{"compound": "gaseous CH3NCHC(CH2)OH", "method": "PBE0-D3(BJ)", "electric dipole moment [D]": 2.55, "HOMO energy level [eV]": -6.78, "theoretical HOMO-LUMO gap [eV]": 5.52, "E_ZPE [kJ mol⁻¹]": 282.3, "S°(298 K) [J/(mol K)]": 329}
{"compound": "CO on mono-H-terminated Ge(100)-(2×1), both dimer atoms carrying one H each", "system": "coverage 0.78 per nm², intact", "method": "ωB97M-V//r2SCAN+rVV10", "remark": "not checked against measurements", "energy of adsorption, negative when adsorption is favorable [eV]": -0.20}